Computed values

SSb4Se3Te2 (space group R3m), -1% biaxial strain in the (0001) plane by r2SCAN+D3(BJ) → orientationally averaged effective hole mass (harmonic average) 0.576 m_e, strain energy per atom 1.705 meV/atom, average in-plane stress (σxx + σyy)/2 (tensile > 0) -0.952 GPa
C4H10 (space group P21/c), at 1 GPa by DFT-PBEsol → orientationally averaged effective hole mass (harmonic average) 3.491 m_e
Cs2FGaH4 (space group P4/mmm) by DFT-PBEsol → orientationally averaged effective hole mass (harmonic average) 0.680 m_e, Voigt–Reuss–Hill shear modulus 13.00 GPa, modulus of elasticity (Hill average) 32.37 GPa, C11 40.79 GPa, C12 1.36 GPa
CdPb2Se4Zn (space group Pm) by DFT-PBEsol → orientationally averaged effective hole mass (harmonic average) 0.544 m_e
F6Te (space group Im-3m), at 6 GPa by MN15-L (remark: doubtful) → orientationally averaged effective hole mass (harmonic average) 4.428 m_e
Ag2Al2STe3 (space group Pc), P1 order with 42% unlike pairs by DFT-r2SCAN → orientationally averaged effective hole mass (harmonic average) 0.359 m_e, total energy with respect to the C2-ordered phase 8.227 meV/atom
O6SnSrZr2 (space group R3), at 4 GPa by WC → orientationally averaged effective hole mass (harmonic average) 2.511 m_e
O3-NaCoO2 (space group R-3m), +1% uniaxial strain along [1-100] by DFT (LDA) (remark: doubtful) → orientationally averaged effective hole mass (harmonic average) 4.361 m_e
AsBi2Ca6N (space group Fm-3m) by DFT-PBEsol → orientationally averaged effective hole mass (harmonic average) 0.083 m_e
As3B7Sb4 (space group R3) by DFT-r2SCAN → orientationally averaged effective hole mass (harmonic average) 0.214 m_e
H2OSe (space group Pca21), at 3 GPa by HSE06+D3 (remark: doubtful) → orientationally averaged effective hole mass (harmonic average) 1.696 m_e
Cu4In4Se7S (space group Imm2) by AK13 → orientationally averaged effective hole mass (harmonic average) 0.324 m_e